First-principles data

Formula	Functional	Remark	Result
amorphous Ta-Sr-Zr-Si-O (cation ratio Ta:Sr:Zr:Si = 59:18:18:5)	r2SCAN with HSE06's shift	a learned potential made the glass	calculated Tauc gap 4.87 eV; refractive index at 633 nm 2.012
amorphous Sc12.3Hf11.4La11.4Al7.2O34.6N23.1	r2SCAN with HSE06's shift	a learned potential made the glass	calculated Tauc gap 3.51 eV; refractive index at 633 nm 2.286
amorphous Hf-Sr-Zr-O (cation ratio Hf:Sr:Zr = 51:30:19)	r2SCAN with HSE06's shift	a learned potential made the glass	calculated Tauc gap 5.33 eV; refractive index at 633 nm 1.968
amorphous Hf-La-Ti-O (cation ratio Hf:La:Ti = 49:40:11)	r2SCAN with HSE06's shift	a learned potential made the glass	calculated Tauc gap 4.74 eV; refractive index at 633 nm 2.088
amorphous germanium-arsenic-antimony-selenium (21 at.% Ge, 19 at.% As, 22 at.% Sb and 38 at.% Se)	r2SCAN with HSE06's shift	a learned potential made the glass; this method failed a lab check: Tauc gap, between like materials	calculated Tauc gap 0.887 eV
amorphous Hf-Mg-Si-O (cation ratio Hf:Mg:Si = 63:22:15)	r2SCAN with HSE06's shift	a learned potential made the glass	calculated Tauc gap 5.64 eV; refractive index at 633 nm 1.929
amorphous Hf-Y-O (cation ratio Hf:Y = 52:48)	r2SCAN with HSE06's shift	a learned potential made the glass	calculated Tauc gap 5.54 eV; refractive index at 633 nm 2.048
amorphous Hf-Ta-Ti-O (cation ratio Hf:Ta:Ti = 53:36:11)	r2SCAN with HSE06's shift	a learned potential made the glass	calculated Tauc gap 4.59 eV; refractive index at 633 nm 2.143
amorphous Hf55Zr31Al14 oxynitride with 28% N	r2SCAN with HSE06's shift	a learned potential made the glass	calculated Tauc gap 3.67 eV; refractive index at 633 nm 2.306
amorphous Al16Si13.1B6.7Mg6.3O40.5N17.4	r2SCAN with HSE06's shift	a learned potential made the glass	calculated Tauc gap 5.26 eV; refractive index at 633 nm 1.706
amorphous Al69B31 oxide	r2SCAN with HSE06's shift	a learned potential made the glass	calculated Tauc gap 6.30 eV; refractive index at 633 nm 1.619
amorphous Al21.6Si15.9B3.3O39N20.1	r2SCAN with HSE06's shift	a learned potential made the glass	calculated Tauc gap 5.34 eV; refractive index at 633 nm 1.758
amorphous Si89Y11 oxide	r2SCAN with HSE06's shift	a learned potential made the glass	calculated Tauc gap 6.63 eV; refractive index at 633 nm 1.521
amorphous germanium-antimony-sulfur (23 at.% Ge, 11 at.% Sb and 66 at.% S)	r2SCAN with HSE06's shift	a learned potential made the glass; this method failed a lab check: Tauc gap, between like materials	calculated Tauc gap 2.51 eV
amorphous germanium-antimony-tellurium-selenium (9 at.% Ge, 55 at.% Sb, 8 at.% Te and 28 at.% Se)	r2SCAN with HSE06's shift	a learned potential made the glass; this method failed a lab check: Tauc gap, between like materials	calculated Tauc gap 0.484 eV
amorphous (Hf0.6Zr0.28Ti0.12)O2	r2SCAN with HSE06's shift	a learned potential made the glass	calculated Tauc gap 4.42 eV; refractive index at 633 nm 2.160